r²SCAN predicts that C on B's site next to Mg on B's site in BN (space group F-43m) (in its lowest form at each charge) (remark: not checked against measurements) has a relaxation volume of the defect with charge +1, electron chemical potential at the VBM of 8.7 Å³, a relaxation volume at charge +1, Fermi level at the bottom of the conduction band of 9.2 Å³, a minimum dE_f/dε over defect orientations for biaxial tensile strain in the (001) plane, q = +1, EF at the VBM of -385 meV/%, a maximum dE_f/dε over defect orientations for biaxial tensile strain in the (001) plane, q = +1, EF at the VBM of -308 meV/%, a lowest slope of formation energy vs. tensile strain among defect orientations, uniaxial stress along [110], charge +1, Fermi level at the valence band maximum of -203 meV/% and a max. dE_f/dε over orientations (uniaxial stress ∥ [110], tensile ε > 0, q = +1, EF = E_VBM) of -144 meV/%.
r²SCAN gives substitutional boron on the gallium site complexed with substitutional sulfur on the nitrogen site in alpha-GaN (most stable geometry for each charge state) (remark: not checked against measurements) a relaxation volume of the defect with charge +1, electron chemical potential at the VBM of 0.3 Å³, a relaxation volume at charge +1, Fermi level at the bottom of the conduction band of 6.0 Å³, a dΔE_f/dε for (001) in-plane biaxial strain (positive in tension), q = +1, εF = 0 at the VBM of -52 meV/%, a lowest slope of formation energy vs. tensile strain among defect orientations, uniaxial stress along [100], charge +1, Fermi level at the valence band maximum of -39 meV/% and a max. dE_f/dε over orientations (uniaxial stress ∥ [100], tensile ε > 0, q = +1, EF = E_VBM) of 25 meV/%.